Simulation summary

[r2SCAN] thortveitite-type indium germanate: electron band mass = 0.27 m₀
[r2SCAN+rVV10 shifted to the HSE06 gap] Cs3AuI2 [#71]: n∞ = 1.83, ε_inf = 3.33, n(589 nm) = 1.90, double refraction at long wavelengths = 0.002, birefringence at 589 nm = 0.006, Abbe coefficient = 15
[HSE06] GeSb2Se4 [#160]: computed minimum direct energy gap = 0.32 eV, computed E_gap with SO coupling = 0.08 eV, computed lowest direct energy gap with spin–orbit effects = 0.08 eV
[r2SCAN+rVV10] TlBiIn2I6 [#146]: electron occupation of the 6s subshell per thallium atom = 1.9, mean energy of the filled thallium 6s states measured from the valence band edge = -4.51 eV, electron occupation of the 6p subshell per thallium atom = 1.0, electron occupation of the 6s subshell per bismuth atom = 2.0, mean energy of the filled bismuth 6s states measured from the valence band edge = -10.86 eV, electron occupation of the 6p subshell per bismuth atom = 2.3
[r2SCAN+rVV10] C8H10Cl6Mo2O5S [P-1]: principal EFG component Vzz at the S site = -6.13 ×10²¹ V/m², electric field gradient asymmetry η at the sulfur nucleus = 0.64, magnitude of the S quadrupole coupling constant = 10.3 MHz, highest-frequency S NQR line = 5.48 MHz
[r2SCAN] Ti5CoRh4 [#123]: elastic stiffness C11 = 279 GPa, elastic stiffness C12 = 120 GPa, elastic stiffness C13 = 148 GPa, elastic stiffness C33 = 277 GPa, elastic stiffness C44 = 60.5 GPa, elastic stiffness C66 = 61.6 GPa
[r2SCAN] HfZr2NiAg2Al3 [#38]: plasma frequency = 2.21 eV, √⟨v_F²⟩ = 2.73 ×10⁵ m/s, bulk resistivity × electron mean free path = 31.0 ×10⁻¹⁶ Ω m², smallest intraband plasma frequency = 1.49 eV, largest principal value of ωp = 3.16 eV, ρλ product along the best axis = 17.1 ×10⁻¹⁶ Ω m²
[r2SCAN+U] GdCrTeO6 [#163]: average Bader volume of Gd = 15.0 Å3, average Bader volume of Cr = 7.7 Å3, average Bader volume of Te = 8.4 Å3, average Bader volume of O = 13.7 Å3
[r2SCAN] MgRuO4 [P2/c]: bulk modulus B = 146 GPa
[r2SCAN+rVV10] CaBiCuSe3 [P21/m]: electron band mass = 0.38 m₀
[r2SCAN+U] Na3Cu2IrO6 [#12]: size of the spin moment per copper atom with spin-orbit interaction included = 0.68 μ_B, size of the spin moment per iridium atom with spin-orbit interaction included = 0.72 μ_B
[r2SCAN] MnPd3Au2 [Cmmm]: magnetic moment at the Mn site = 4.28 μ_B, magnetic moment at the Au site = 0.04 μ_B
[r2SCAN] Zr3NiIrPdAl3 [#174]: 400–700 nm absorption cross section per volume of a sphere in water in the small-particle limit = 13 μm²/μm³, 700–1350 nm absorption cross section per volume of a sphere in water in the small-particle limit = 3.9 μm²/μm³
[r2SCAN] TiPTe [Immm]: ε2^inter(3 eV) = 21, ε2^inter(5 eV) = 8.5
[r2SCAN] CaMg6Zr [#187]: avg. Bader charge (Ca) = 1.16 e, avg. Bader charge (Mg) = 0.52 e, avg. Bader charge (Zr) = -4.25 e
[r2SCAN] Li2ScPuS4 [P2/m]: formation energy relative to the convex hull = 30 meV per atom, E_coh = 4.72 eV/atom, calculated density = 4.54 g/cc, E_form (SOC) = -1.935 eV/atom
[r2SCAN] ScAg4In [#216]: elastic stiffness C11 = 138 GPa, elastic stiffness C12 = 74.9 GPa, elastic stiffness C44 = 47.8 GPa
[r2SCAN+rVV10] Fr2AgAsI6 [Fm-3m]: energy offset between the first and second valence bands = 0.41 eV
[r2SCAN+rVV10] C12H32CuF2N4O4 [#2]: effective valence band density of states (300 K) = 7.6e+20 cm^-3, splitting between the top valence band and the next same-spin band = 1.48 eV, E_VBM − E_VBM(opposite spin) = 1.33 eV
[r2SCAN] Sr2MgIrO6 [I4/m]: formation energy per atom = -2.32 eV/atom
[r2SCAN+rVV10] CuPtCl4 [C2/c]: electron band mass = 8.20 m₀
[r2SCAN] Au3BiSb [#2]: density of states at the Fermi level with spin-orbit coupling = 0.38 per eV per atom
[r2SCAN] Ca3Ga2Sn2 [#12], Sn-119 Mossbauer data: δIS (Sn, rel. to CaSnO3 or SnO2) = 2.01 mm/s, quadrupole splitting (QS) at the Sn site = -1.25 mm/s, principal EFG component Vzz at the Sn site = 14.8 ×10²¹ V/m², electric field gradient asymmetry η at the tin nucleus = 0.33
[r2SCAN+rVV10] Pb4PoS3 [#38]: volume = 29.0 Å³/atom